crystal	case	method	remark	static permittivity perpendicular to c (at fixed strain)	static permittivity along c (at fixed strain)
wurtzite AlN co-doped with Ga (8.33% of cation sites) and La (8.33% of cation sites)	zero stress, one Al$_{40}$Ga$_{4}$La$_{4}$N$_{48}$ special quasirandom structure (SQS)	r2SCAN+rVV10	-	9.74	11.28
wurtzite GaN with 33.3% Sc on the cation sublattice	zero stress, one Ga$_{32}$Sc$_{16}$N$_{48}$ special quasirandom structure (SQS)	DFT-PBEsol	not checked against measurements	11.26	13.89
wurtzite AlN co-doped with Be (12.5% of cation sites) and Hf (12.5% of cation sites)	zero stress, one Al$_{36}$Be$_{6}$Hf$_{6}$N$_{48}$ special quasirandom structure (SQS)	DFT-HSE06	linear only in small fields	9.33	17.44
wurtzite AlN co-doped with Be (12.5% of cation sites) and Zr (12.5% of cation sites)	zero stress, one Al$_{36}$Be$_{6}$Zr$_{6}$N$_{48}$ special quasirandom structure (SQS)	DFT-r2SCAN	linear only in small fields	9.82	16.02